Relaxed structures from a DFT study of the reaction Al(CH3)3* → Al(CH3)2* + CH3* on Al-terminated Al3Ta(110) precovered with 3.6 N(CH3)2 per nm²

They can include metastable forms and reference structures, such as a clean host or a free molecule. Learned potentials proposed many of the starting structures, and made any amorphous part.

A slab (Al66C10H30N5Ta18), relaxed in rev-vdW-DF2 with the first 48 atoms held:
129
Lattice="10.8783 0 0 -2.7196 12.8247 0 0 0 27.5" pbc="T T F"
Al 1.36 2.138 6
Al 4.079 2.138 6
Al 6.799 2.138 6
Al 9.518 2.138 6
Al -1.36 6.412 6
Al 1.36 6.412 6
Al 4.079 6.412 6
Al 6.799 6.412 6
Al -1.36 10.687 6
Al 1.36 10.687 6
Al 4.079 10.687 6
Al 6.799 10.687 6
Al 0 0 7.36
Ta 2.72 0 7.36
Al 5.439 0 7.36
Ta 8.159 0 7.36
Ta 0 4.275 7.36
Al 2.72 4.275 7.36
Ta 5.439 4.275 7.36
Al 8.159 4.275 7.36
Al 0 8.55 7.36
Ta 2.72 8.55 7.36
Al 5.439 8.55 7.36
Ta 8.159 8.55 7.36
Al 1.36 2.138 8.72
Al 4.079 2.138 8.72
Al 6.799 2.138 8.72
Al 9.518 2.138 8.72
Al -1.36 6.412 8.72
Al 1.36 6.412 8.72
Al 4.079 6.412 8.72
Al 6.799 6.412 8.72
Al -1.36 10.687 8.72
Al 1.36 10.687 8.72
Al 4.079 10.687 8.72
Al 6.799 10.687 8.72
Ta 0 0 10.079
Al 2.72 0 10.079
Ta 5.439 0 10.079
Al 8.159 0 10.079
Al 0 4.275 10.079
Ta 2.72 4.275 10.079
Al 5.439 4.275 10.079
Ta 8.159 4.275 10.079
Ta 0 8.55 10.079
Al 2.72 8.55 10.079
Ta 5.439 8.55 10.079
Al 8.159 8.55 10.079
Al 1.372 2.137 11.419
Al 6.79 2.138 11.418
Al 1.349 6.413 11.417
Al 4.083 6.403 11.414
Al 6.81 6.396 11.432
Al 9.506 6.407 11.447
Al 1.353 10.691 11.365
Al 4.077 10.686 11.398
Al 6.799 10.688 11.383
Al 4.079 2.14 11.494
Al 9.529 2.132 11.47
Al -1.363 10.695 11.488
Ta 8.139 8.581 12.719
Ta 0.017 12.815 12.738
Ta 8.154 0.019 12.764
Ta 0.001 4.267 12.784
Ta 5.441 4.264 12.765
Ta 2.711 8.557 12.794
Al 2.734 4.282 12.916
Al 2.715 12.823 12.878
Al 0.025 0.019 13.037
Al 8.154 4.211 12.967
Al 5.443 8.537 13.001
Al -0.045 8.569 13.032
Al 1.372 10.712 13.945
Al 4.106 10.699 14.024
Al 6.795 10.689 13.974
Al 6.779 2.05 14.136
Al 1.366 2.195 14.107
Al 1.343 6.393 14.056
Al 4.079 6.397 14.055
Al 6.77 6.406 14.117
Al 9.504 6.394 14.166
Al 9.534 2.122 14.34
Al 4.069 2.086 14.384
Al -1.343 10.714 14.355
N 8.094 6.403 15.614
N 5.584 1.745 15.705
N 2.543 2.38 15.688
H 8.157 8.522 15.741
H 2.486 12.48 15.724
H 3.169 4.401 15.921
H 8.073 4.326 16.039
H 2.479 0.286 16.059
H 8.745 0.046 16.227
N 9.575 1.983 16.203
H 5.633 3.794 16.237
N -1.218 10.637 16.215
H 0.888 10.401 16.307
C 5.597 0.436 16.392
C 2.534 3.661 16.434
C 8.075 7.652 16.404
H 1.526 4.093 16.514
C 2.316 1.23 16.601
H -0.468 3.867 16.615
C 8.007 5.288 16.564
H 7.59 10.835 16.578
H 6.61 0.146 16.704
C 5.735 2.811 16.719
C 9.126 0.81 16.922
H 1.282 1.215 16.983
H 7.137 7.729 16.985
C -0.002 10.434 16.965
C 10.073 2.963 17.14
H 7.051 5.33 17.118
H 8.925 7.669 17.111
C 8.548 10.76 17.124
H 6.724 2.756 17.206
H 4.955 0.465 17.287
H 8.824 5.355 17.299
H 9.949 0.361 17.512
H 2.998 1.281 17.465
H 4.967 2.715 17.504
H 2.931 3.516 17.451
H -0.009 9.472 17.524
H 8.326 1.061 17.652
H 0.039 2.571 17.744
H 0.173 11.24 17.712
H 8.473 9.898 17.821
H -2.244 11.667 17.76
H 9.29 3.254 17.871
